Computed values

DFT (r2SCAN) gives NbCoB2 in Pnma a maximum spin moment within an atomic sphere of 1.12 μB, a mean spin splitting ⟨ΔEs⟩ of the filled bands (topmost 1 eV) of 0.050 eV and a mean spin-splitting energy over the first 1 eV of the unoccupied bands of 0.057 eV.
DFT (r2SCAN) gives YLaCa in No. 107 a maximum spin moment within an atomic sphere of 0.06 μB.
r2SCAN+U predicts that W₂NiMgO₈ in No. 1 has a maximum spin moment within an atomic sphere of 1.71 μB.
DFT (r2SCAN) predicts that Ga₃MnY₃Ge₂ in No. 189 has a maximum spin moment within an atomic sphere of 3.41 μB.
DFT (r2SCAN) gives ZnNiU in No. 189 a maximum spin moment within an atomic sphere of 1.95 μB.
DFT (r2SCAN) predicts that FeYB₂ in No. 62 has a maximum spin moment within an atomic sphere of 2.03 μB and an energy of the lowest competing magnetic order relative to the lowest altermagnetic order of -67 meV per magnetic atom.
DFT (r2SCAN) gives InCuTi in No. 63 a maximum spin moment within an atomic sphere of 0.53 μB.
DFT (r2SCAN) gives Os₂RbO₆ in No. 227 a maximum spin moment within an atomic sphere of 0.66 μB.
r2SCAN+rVV10 gives Y₂LaAs₂ in No. 127 a maximum spin moment within an atomic sphere of 0.17 μB.
r2SCAN+U gives ZnCo(PO4)(OH) in P-1 a maximum spin moment within an atomic sphere of 2.64 μB.
DFT (r2SCAN) gives Ga₃CoTi₄ in No. 123 a maximum spin moment within an atomic sphere of 1.22 μB.
r2SCAN+rVV10 predicts that PaLiRbS₃ in No. 63 has a maximum spin moment within an atomic sphere of 0.93 μB and an energy of the lowest competing magnetic order relative to the lowest altermagnetic order of -1.3 meV per magnetic atom.